## amorphous Ta2O5 with 4.7 OH per 100 Å² of surface, reaction O-H* + Ru(EtCp)2 → O-Ru(EtCp)* + EtCpH (Ru(EtCp)2 = bis(ethylcyclopentadienyl)ruthenium) at a full inhibitor layer of trimethoxy(propyl)silane (bound by Si(nPr)(OMe)3 + H* → SiC5H13O2* + CH4O; 1.6 per nm²), surface cell area 1.27 nm², p = 10 Pa
transition-state theory on r2SCAN+rVV10 results
remark: not checked against measurements; an unconfirmed saddle; one patch of a glass that a learned potential made; the slab has a lower form; with estimated vibrations
Arrhenius activation energy of the reaction from the adsorbed state (250 °C): 1.71 eV
log10 of the prefactor of the reaction from the adsorbed state in s⁻¹ (250 °C): 12.9
log10 of the rate constant of the reaction from the adsorbed state in s⁻¹ (250 °C): -3.6
log10 of the reaction probability per collision (250 °C): -15.2

## CNH2 on a NiSi(010) surface terminated by both Ni and Si atoms (indexed with b < a < c)
RPBE//rev-vdW-DF2 results
remark: the same calculation in rev-vdW-DF2 missed its lab check
formation energy (against CH4(g), NH3(g) and H2(g)): 1.90 eV

## gas-phase reaction InH2(OSiMe3) → InH2 + OSiMe3
ωB97M-V//PBE0-D3(BJ) results
remark: not checked against measurements
bond dissociation enthalpy at 298 K: 402.2 kJ/mol
Gibbs energy of reaction at 298 K and 1 bar: 354 kJ/mol
Gibbs energy of reaction at 500 K and 1 bar: 320 kJ/mol
Gibbs energy of reaction at 700 K and 1 bar: 286 kJ/mol

## rutile (titanium dioxide), Hf at the Ti position, charge 0, atom: Ti with 6 O at 1.92 to 2.01 Å, 3.0 Å from the defect
r2SCAN meta-GGA results
Bader charge of Ti (ground state): 2.33 e
change in the Bader charge of Ti (from the perfect crystal): -0.01 e

## an SnS-type monolayer of SnSe, at -2% biaxial strain, relaxed from a polar start
DFT (PBEsol) results
remark: not checked against measurements; it has no polar well
calculated band gap: 0.54 eV

## Si3N4 on the polar faces of GaN, Ga atom (bonded to 4 N at 1.92 to 1.97 Å; 0.8 Å into the GaN from the interface at the Ga face (0001) of GaN) in a stack
PBEsol ΔSCF on HSE06 geometries results
remark: atoms' shifts narrowly missed their lab check; one small model of the interface
core-level Ga 2p binding-energy shift (relative to the mean line inside the GaN): 0.12 eV
initial-state part of the Ga 2p shift (relative to the mean line inside the GaN): 0.08 eV
final-state (screening) part of the Ga 2p shift (relative to the mean line inside the GaN): 0.04 eV

## reaction RhCp(CO)2(g) + 17/6 H2(g) → Rh(s) + 2/3 CpH(g) + 2 CO(g) + 5/3 CH4(g)
rev-vdW-DF2 results
remark: this method missed its lab check, putting depositions too far uphill
electronic reaction energy: -0.65 eV
reaction free energy with each gas at 1 bar (200 °C): -0.87 eV
reaction free energy with each gas at 1 bar (300 °C): -0.98 eV
reaction free energy with each gas at 1 bar (400 °C): -1.07 eV

## coherently strained Al0.25Ga0.75As on GaAs(001), mean line of the regular As atoms inside the Al0.25Ga0.75As in a stack
PBEsol on HSE06 geometries results
remark: one small model of the interface; the alloy is an ordered stand-in
standard deviation over atoms of the initial-state As 3d shift: 0.00 eV

## isolated Li⁰–Li⁰ atom pair, lowest unrestricted SCF solution located
scalar-relativistic r2SCAN results
expectation value of S² (1.2 Å apart): 2.00
expectation value of S² (1.3 Å apart): 2.00
expectation value of S² (1.4 Å apart): 0.00
expectation value of S² (1.5 Å apart): 0.00
expectation value of S² (1.6 Å apart): 0.00
expectation value of S² (1.8 Å apart): 0.00

## Sb substituting for one Cu atom at a depth of 2.1 Å in Cu(111)
r2SCAN+rVV10 on rescaled rev-vdW-DF2 geometries results
remark: the same calculation in rev-vdW-DF2 missed its lab check on pure metals
substitution energy (Sb taken from gaseous SbH3 minus 3/2 H2, Cu returned to solid Cu): -0.54 eV
segregation energy (from the like site 4.1 Å deep, negative if this site is favored): 0.05 eV

## gas-phase dissociation GeMe2I → GeMe2 + I
PBE0-D3(BJ)//ωB97X-D3(BJ) results
remark: not checked against measurements; a structure keeps a stray imaginary mode
bond dissociation energy at 0 K: 2.09 eV

## atomic fluorine adsorbed as a layer on Si-terminated C54-TiSi2(111), supercell area of 1.36 nm²
RPBE//rev-vdW-DF2 results
remark: not checked against measurements; the surface itself rearranges; at best metastable in rev-vdW-DF2; may be far too high, as forms that rebuild the surface were set aside
mean formation energy per adsorbate (19.8 per nm², against F2(g)): -3.29 eV

## gaseous Mo(NtBu)(NH2), name: amido(tert-butylimido)molybdenum
B2GP-PLYP-D3(BJ)//ωB97X-D3(BJ) results
remark: not checked against measurements; spin-contaminated
vertical ionization energy: 7.33 eV
adiabatic ionization energy: 6.57 eV
vertical electron affinity: 0.65 eV
adiabatic electron affinity: 0.78 eV
anion vertical detachment energy: 0.79 eV

## gaseous GeMe3(OtBu), name: (tert-butoxy)trimethylgermane
PBE0-D3(BJ)//ωB97X-D3(BJ) results
remark: not checked against measurements
vertical ionization energy: 8.79 eV
adiabatic ionization energy: 8.38 eV

## wurtzite AlN alloyed with Li and P at 4.17% and 4.17% of the cation sites, respectively, zero stress, single Al44Li2P2N48 SQS, monodomain state
r2SCAN meta-GGA results
remark: the same calculation in r2SCAN+rVV10 missed its lab check
piezoelectric constant d33: 5.2 pm/V
piezoelectric constant d31: -2.1 pm/V
piezoelectric constant d15: -2.4 pm/V
piezoelectric constant d33,f of a clamped film (along c): 4.04 pm/V

## the gas-phase dissociative ionization e⁻ + HfCl(NH2)2 → Hf(NH2)2⁺ + Cl + 2 e⁻
ωB97M-V//ωB97X-D3(BJ) results
remark: not checked against measurements
thermochemical threshold energy at 0 K: 11.51 eV

## monoclinic gallium oxide, W at the Ga position, Ga site surrounded by 6 O atoms averaging 2.00 Å away, m_tot(q = +2) = 1 μB, m_tot(q = +1) = 2 μB
HISS results
remark: the host also self-traps holes; such values missed their lab check
vertical emission energy if radiative (hole capture at charge +1): 2.34 eV
vertical photoionization energy (hole release from charge +2): 4.56 eV

## the gas-phase dissociative ionization e⁻ + GeCl2(OtBu) → GeCl2 + OtBu⁺ (rearranged) + 2 e⁻
PBE0-D3(BJ)//ωB97X-D3(BJ) results
remark: not checked against measurements
thermochemical threshold energy at 0 K: 7.64 eV

## amorphous In-Zn mixed oxide with a molar In-to-Zn ratio of 1:3, O atom (neighbours In at 2.08 Å (which has 5 O), Zn at 2.12 Å (5 O), Zn at 2.15 Å (4 O), In at 2.21 Å (5 O); 2.87 Å from the defect) at an O vacancy (charge +2; the missing O was bonded to 2 In and 2 Zn; nearest metals In at 1.6 Å, Zn at 2.8 Å, In at 2.8 Å, Zn at 3.2 Å and Zn at 3.2 Å), 1 eV smearing, energy calibration from the experimental ZnO peak position
LAK with a full core hole on r2SCAN geometries results
remark: such values missed their lab check; a learned potential made the glass; includes a lasting rearrangement of the glass
onset of the O K-edge absorption (where the cross-section reaches 0.25 Mb): 531.12 eV
centroid of the O K-edge absorption (over 528 to 548 eV): 538.09 eV
peak energy of the O K-edge absorption (1st of 3 peaks): 532.6 eV
peak energy of the O K-edge absorption (2nd of 3 peaks): 534.8 eV
peak energy of the O K-edge absorption (3rd of 3 peaks): 538.2 eV

## trifluoroacetylacetone (enol) adsorbed on a free monolayer of MoS2, molecular adsorption, coverage 0.72 nm⁻²
r2SCAN+rVV10 results
net Bader charge on the adsorbate: -0.03 e
vacuum level shift on adsorption: -0.10 eV

## diamond-cubic germanium (space group Fd-3m), substitutional S, with 1 × 10²⁰ cm⁻³ of charge-neutral defects
PBEsol (partly with r2SCAN force constants) + T-matrix and Boltzmann transport results
remark: the same calculation in r2SCAN missed its lab check; rough, as its electronic state depends on the k-points; the host's gap nearly or wholly closes in this functional; the force constants are rough
lattice thermal conductivity at 300 K (free paths limited by boundaries to 20 nm): 5.94 W/(m K)
lattice thermal conductivity at 300 K (free paths limited by boundaries to 100 nm): 10.8 W/(m K)
lattice thermal conductivity at 300 K (free paths limited by boundaries to 1000 nm): 17.3 W/(m K)

## ZrCo6Ge6 (space group P6/mmm), crystal structure from r2SCAN
PBEsol + Boltzmann transport with a constant mean free path results
remark: the same calculation in r2SCAN missed its lab check; so anisotropic that a polycrystal's value can lie far from the mean
ordinary weak-field Hall coefficient at 295 K (negative if electron-like) (field along a): 0.756 ×10⁻¹⁰ m³/C
ordinary weak-field Hall coefficient at 295 K (negative if electron-like) (field along c): 5.26 ×10⁻¹⁰ m³/C
ordinary weak-field Hall coefficient at 295 K (negative if electron-like) (averaged over directions): 2.26 ×10⁻¹⁰ m³/C

## Si-for-Sc substitution at the coincidence-type interphase boundary between (111)-oriented Al3Sc and (0001)-oriented Ti, 1 solute per 0.87 nm², 1:4 surface unit cell match, twist angle 0°, Ti strain -1.6% and -1.6%
RPBE results
remark: not checked against measurements; an idealized interface, with no sites tried inside the Ti
segregation energy from a substitutional site in bulk Al3Sc (negative if bound) (most stable site): -1.71 eV

## H3O⁺-promoted hydrolysis of the Si–N bond of the Si3N4 model cluster Si(NHSiH3)2(NH2)-NH2 in water, associative pathway, 3 additional explicit waters, etchant concentration 1 mol/L
ωB97M-V/C-PCM//B3LYP-D4 results
remark: this method missed its lab check
Gibbs energy of the product complex relative to the separated reactants (25 °C): -96.1 kJ/mol